Computed values

[r2SCAN+U] MgCo2V2O8 (C2/m): swelling on filling with Li = 0.3 %, mean voltage on filling with Li = 2.36 V, mean binding energy of Li in the voids = 2.36 eV per atom, energy above rivals once filled with Li = 41 meV per atom, mean voltage of filling it with Li = 2.36 V
[r2SCAN+U] Sr₂MnP₃O₁₁ (P2₁/c): volumetric swelling on lithium uptake = 6.5 %, average Li intercalation voltage = 3.07 V, average binding energy E_b of Li in the voids of the host lattice = 3.07 eV atom⁻¹, number of Li atoms inserted per formula unit = 1, E_hull of the Li-filled phase (that phase excluded from the hull) = 28 meV per atom
[r2SCAN+U] VCrFeO₇ (P1̄): volumetric swelling on lithium uptake = -1.2 %, average Li intercalation voltage = 3.29 V, average binding energy E_b of Li in the voids of the host lattice = 3.29 eV atom⁻¹, number of Li atoms inserted per formula unit = 1, E_hull of the Li-filled phase (that phase excluded from the hull) = 64 meV per atom
[r2SCAN+U] murdochite-type MnNi₆O₈: swelling on filling with Li = 1.0 %, mean voltage on filling with Li = 2.67 V, mean binding energy of Li in the voids = 2.67 eV per atom, energy above rivals once filled with Li = 11 meV per atom, mean voltage of filling it with Li = 2.67 V